DFT results

[learned potential, on a structure that it relaxed and DFT didn't] Al₄Co₃ (110) (Ia3̄d, no. 230), slab: large: MLIP adsorption energy of C (MLIP-relaxed structure, no DFT relaxation) = 1.97 eV, MLIP adsorption energy of O (MLIP-relaxed structure, no DFT relaxation) = -1.53 eV, adsorption energy of C relative to that of O from a machine-learned potential, on a structure relaxed with that potential rather than DFT = 3.50 eV
[learned potential, on a structure that it relaxed and DFT didn't] Co₃Ga₄ (010) (Cmmm, no. 65), slab: large: MLIP adsorption energy of C (MLIP-relaxed structure, no DFT relaxation) = 2.57 eV, MLIP adsorption energy of O (MLIP-relaxed structure, no DFT relaxation) = -0.27 eV, adsorption energy of C relative to that of O from a machine-learned potential, on a structure relaxed with that potential rather than DFT = 2.84 eV
[learned potential, on a structure that it relaxed and DFT didn't] Fe3Si (I4/mmm), (114) surface: MLIP adsorption energy of C (MLIP-relaxed structure, no DFT relaxation) = 2.29 eV, MLIP adsorption energy of O (MLIP-relaxed structure, no DFT relaxation) = -0.50 eV, adsorption energy of C relative to that of O from a machine-learned potential, on a structure relaxed with that potential rather than DFT = 2.78 eV
[learned potential, on a structure that it relaxed and DFT didn't] Fe₂Si (0001) (P3̄m1, no. 164): MLIP adsorption energy of C (MLIP-relaxed structure, no DFT relaxation) = 2.45 eV, MLIP adsorption energy of O (MLIP-relaxed structure, no DFT relaxation) = -0.42 eV, adsorption energy of C relative to that of O from a machine-learned potential, on a structure relaxed with that potential rather than DFT = 2.88 eV